Computed values

[DFT (PBE)] Bi2DyFO4 (space group P4/mmm) (remark: doubtful): electronic DOS in a window of about ±0.2 eV centered on the Fermi energy = 0.968 states/eV per atom
[revPBE] IrPt2Si4Ti (space group Pm), lattice fixed to that of IrPt2NiSi4 (remark: doubtful): electronic DOS in a window of about ±0.2 eV centered on the Fermi energy = 0.323 states/eV per atom
[DFT-LDA] CuGaN2Rb (space group P-4m2), lattice fixed to that of RbCuAlN2: electronic DOS in a window of about ±0.2 eV centered on the Fermi energy = 0.272 states/eV per atom, spin polarization around the Fermi energy = -22.18 %, max. atomic spin moment m_s = 0.355 μB
[DFT (PBE)] ordered NiSi0.25Ge0.75 (space group Cm): electronic DOS in a window of about ±0.2 eV centered on the Fermi energy = 0.396 states/eV per atom
[DFT (PBEsol)] CoMnPd2 (space group Pmmm): electronic DOS in a window of about ±0.2 eV centered on the Fermi energy = 0.853 states/eV per atom, mean Fermi speed = 3.002 10⁵ m/s, spin polarization around the Fermi energy = -62.53 %, max. atomic spin moment m_s = 3.736 μB
[optB86b-vdW] MnVAsP (space group P3m1): electronic DOS in a window of about ±0.2 eV centered on the Fermi energy = 0.730 states/eV per atom, mean Fermi speed = 2.239 10⁵ m/s, spin polarization around the Fermi energy = -2.39 %, max. atomic spin moment m_s = 1.823 μB
[DFT (PBEsol)] Fe3NiSb4 (space group P2/m) (remark: doubtful): electronic DOS in a window of about ±0.2 eV centered on the Fermi energy = 0.834 states/eV per atom, spin polarization around the Fermi energy = -2.65 %, max. atomic spin moment m_s = 1.435 μB
[r2SCAN meta-GGA] C2TaTi (space group R-3m), lattice fixed to that of ScTaC2: electronic DOS in a window of about ±0.2 eV centered on the Fermi energy = 0.312 states/eV per atom, mean Fermi speed = 6.681 10⁵ m/s
[DFT-LDA] CuTi (space group P-6m2), (0001) plane strained biaxially by -1.6%: electronic DOS in a window of about ±0.2 eV centered on the Fermi energy = 0.891 states/eV per atom, mean Fermi speed = 3.366 10⁵ m/s
[r2SCAN meta-GGA] ordered Sn0.25Ge0.75 (space group R3m), ε_[11-20] = -1.5%, uniaxial: electronic DOS in a window of about ±0.2 eV centered on the Fermi energy = 0.033 states/eV per atom, elastic strain energy = 2.061 meV/atom, σ (uniaxial, tension positive) = -1.569 GPa
[optB88-vdW] AlN2OTa (space group Fmmm) (remark: doubtful): electronic DOS in a window of about ±0.2 eV centered on the Fermi energy = 0.041 states/eV per atom
[DFT (PBEsol)] CNSi2 (space group R-3m): electronic DOS in a window of about ±0.2 eV centered on the Fermi energy = 0.154 states/eV per atom, mean Fermi speed = 11.06 10⁵ m/s
[PW91] WReS4, sheet: electronic DOS in a window of about ±0.2 eV centered on the Fermi energy = 0.538 states/eV per atom
[DFT-LDA] GeSi3Sn2 (space group Imm2): electronic DOS in a window of about ±0.2 eV centered on the Fermi energy = 0.079 states/eV per atom
[r2SCAN meta-GGA] CaIn (space group Pm-3m), ε_[111] = +2%, uniaxial: electronic DOS in a window of about ±0.2 eV centered on the Fermi energy = 0.448 states/eV per atom, mean Fermi speed = 9.590 10⁵ m/s, elastic strain energy = 2.672 meV/atom, σ (uniaxial, tension positive) = 1.549 GPa
[DFT (PBEsol)] FeSe2 (space group Pnnm), lattice fixed to that of FeTe2: electronic DOS in a window of about ±0.2 eV centered on the Fermi energy = 1.194 states/eV per atom, spin polarization around the Fermi energy = -52.20 %, max. atomic spin moment m_s = 1.847 μB